DFT results

Within DFT-r2SCAN, Pd₂ZnAl₄ in P4/mmm is found to have an Im ε_inter at ħω = 3 eV of 14 and an Im ε_inter at ħω = 5 eV of 5.6. Tl2AgF6 in P42/mnm was studied in DFT-r2SCAN, where its Im ε_inter at ħω = 3 eV equals 0.46 and its Im ε_inter at ħω = 5 eV equals 1.1. Within DFT-r2SCAN, LaIrSb in Pnma is found to have an Im ε_inter at ħω = 0.5 eV of 39, an Im ε_inter at ħω = 0.75 eV of 28, an Im ε_inter at ħω = 1 eV of 24, an Im ε_inter at ħω = 1.25 eV of 16, an Im ε_inter at ħω = 1.5 eV of 17 and an Im ε_inter at ħω = 2 eV of 12. La₆SiP₂S₃ in C2/m was studied in r2SCAN+rVV10, where its Im ε_inter at ħω = 0.5 eV equals 2.8, its Im ε_inter at ħω = 0.75 eV equals 2.0, its Im ε_inter at ħω = 1 eV equals 2.6, its Im ε_inter at ħω = 1.25 eV equals 4.9, its Im ε_inter at ħω = 1.5 eV equals 5.2 and its Im ε_inter at ħω = 2 eV equals 3.9. Within DFT-r2SCAN, CaSc3 in P-6m2 is found to have an Im ε_inter at ħω = 0.5 eV of 36, an Im ε_inter at ħω = 0.75 eV of 40, an Im ε_inter at ħω = 1 eV of 34, an Im ε_inter at ħω = 1.25 eV of 27, an Im ε_inter at ħω = 1.5 eV of 24 and an Im ε_inter at ħω = 2 eV of 18. Within DFT-r2SCAN, Tb₂NiAs₂ in P6₃/mmc is found to have an Im ε_inter at ħω = 0.5 eV of 2.1, an Im ε_inter at ħω = 0.75 eV of 8.3, an Im ε_inter at ħω = 1 eV of 15, an Im ε_inter at ħω = 1.25 eV of 25, an Im ε_inter at ħω = 1.5 eV of 15 and an Im ε_inter at ħω = 2 eV of 10. PtInGa in Pnma was studied in DFT-r2SCAN, where its Im ε_inter at ħω = 0.5 eV equals 46, its Im ε_inter at ħω = 0.75 eV equals 29, its Im ε_inter at ħω = 1 eV equals 25, its Im ε_inter at ħω = 1.25 eV equals 18, its Im ε_inter at ħω = 1.5 eV equals 10 and its Im ε_inter at ħω = 2 eV equals 5.6. Ca3Cd2Tl in Cmmm was studied in DFT-r2SCAN, where its Im ε_inter at ħω = 0.5 eV equals 42, its Im ε_inter at ħω = 0.75 eV equals 15, its Im ε_inter at ħω = 1 eV equals 9.0, its Im ε_inter at ħω = 1.25 eV equals 7.1, its Im ε_inter at ħω = 1.5 eV equals 8.3 and its Im ε_inter at ħω = 2 eV equals 9.1. Within DFT-r2SCAN, TaW in C2/m is found to have an Im ε_inter at ħω = 0.5 eV of 43, an Im ε_inter at ħω = 0.75 eV of 25, an Im ε_inter at ħω = 1 eV of 25, an Im ε_inter at ħω = 1.25 eV of 21, an Im ε_inter at ħω = 1.5 eV of 21 and an Im ε_inter at ħω = 2 eV of 21. Within DFT-r2SCAN, Hf₃NiAu₂Al₃ in P6̄2m is found to have an Im ε_inter at ħω = 3 eV of 14 and an Im ε_inter at ħω = 5 eV of 10. Ra₂YCr₃O₈ in P4/mmm was studied in r2SCAN+U, where its Im ε_inter at ħω = 0.5 eV equals 0.05, its Im ε_inter at ħω = 0.75 eV equals 0.13, its Im ε_inter at ħω = 1 eV equals 0.22, its Im ε_inter at ħω = 1.25 eV equals 1.1, its Im ε_inter at ħω = 1.5 eV equals 1.5 and its Im ε_inter at ħω = 2 eV equals 0.96. NbAs (niobium monoarsenide) in P6₃/mmc was studied in DFT-r2SCAN, where its Im ε_inter at ħω = 0.5 eV equals 55, its Im ε_inter at ħω = 0.75 eV equals 46, its Im ε_inter at ħω = 1 eV equals 42, its Im ε_inter at ħω = 1.25 eV equals 43, its Im ε_inter at ħω = 1.5 eV equals 37 and its Im ε_inter at ħω = 2 eV equals 18. SrCaSn₃ in Cmcm was studied in DFT-r2SCAN, where its Im ε_inter at ħω = 0.5 eV equals 22, its Im ε_inter at ħω = 0.75 eV equals 19, its Im ε_inter at ħω = 1 eV equals 23, its Im ε_inter at ħω = 1.25 eV equals 19, its Im ε_inter at ħω = 1.5 eV equals 22 and its Im ε_inter at ħω = 2 eV equals 13. Within DFT-r2SCAN, Nb₃AuGa in P2₁3 is found to have an Im ε_inter at ħω = 0.5 eV of 102, an Im ε_inter at ħω = 0.75 eV of 71, an Im ε_inter at ħω = 1 eV of 48, an Im ε_inter at ħω = 1.25 eV of 42, an Im ε_inter at ħω = 1.5 eV of 41 and an Im ε_inter at ħω = 2 eV of 30. Within DFT-r2SCAN, SrMgRh in I4/mmm is found to have an Im ε_inter at ħω = 3 eV of 8.9 and an Im ε_inter at ħω = 5 eV of 2.5. Ti₆ZnIn in P4/mmm was studied in DFT-r2SCAN, where its Im ε_inter at ħω = 3 eV equals 14 and its Im ε_inter at ħω = 5 eV equals 7.0. Within DFT-r2SCAN, AgAu₃Sn₂ in Cmcm is found to have an Im ε_inter at ħω = 0.5 eV of 94, an Im ε_inter at ħω = 0.75 eV of 60, an Im ε_inter at ħω = 1 eV of 45, an Im ε_inter at ħω = 1.25 eV of 38, an Im ε_inter at ħω = 1.5 eV of 25 and an Im ε_inter at ħω = 2 eV of 19. Within DFT-r2SCAN, Mg3Au12Ga in P4/mmm is found to have an Im ε_inter at ħω = 0.5 eV of 101, an Im ε_inter at ħω = 0.75 eV of 29, an Im ε_inter at ħω = 1 eV of 14, an Im ε_inter at ħω = 1.25 eV of 7.5, an Im ε_inter at ħω = 1.5 eV of 4.8 and an Im ε_inter at ħω = 2 eV of 8.7. Hf₄ZnC₃ in P6₃/mmc was studied in DFT-r2SCAN, where its Im ε_inter at ħω = 3 eV equals 12 and its Im ε_inter at ħω = 5 eV equals 8.0. Ta₄Ru₅Sn in P4/mmm was studied in DFT-r2SCAN, where its Im ε_inter at ħω = 0.5 eV equals 65, its Im ε_inter at ħω = 0.75 eV equals 43, its Im ε_inter at ħω = 1 eV equals 30, its Im ε_inter at ħω = 1.25 eV equals 20, its Im ε_inter at ħω = 1.5 eV equals 14 and its Im ε_inter at ħω = 2 eV equals 20. Within DFT-r2SCAN, Ba₃Mg₂Ag₄ in C2/m is found to have an Im ε_inter at ħω = 3 eV of 4.1 and an Im ε_inter at ħω = 5 eV of 3.0. Within DFT-r2SCAN, ordered YPt₂Ge₀.₅Si₁.₅ in P4̄m2 is found to have an Im ε_inter at ħω = 0.5 eV of 44, an Im ε_inter at ħω = 0.75 eV of 26, an Im ε_inter at ħω = 1 eV of 22, an Im ε_inter at ħω = 1.25 eV of 24, an Im ε_inter at ħω = 1.5 eV of 17 and an Im ε_inter at ħω = 2 eV of 12. Within r2SCAN+rVV10, BaAu₂P in I4̄m2 is found to have an Im ε_inter at ħω = 3 eV of 17 and an Im ε_inter at ħω = 5 eV of 6.3. Am₂TiO₄ in I4/mmm was studied in r2SCAN+U, where its Im ε_inter at ħω = 0.5 eV equals 13, its Im ε_inter at ħω = 0.75 eV equals 11, its Im ε_inter at ħω = 1 eV equals 12, its Im ε_inter at ħω = 1.25 eV equals 15, its Im ε_inter at ħω = 1.5 eV equals 9.9 and its Im ε_inter at ħω = 2 eV equals 2.4.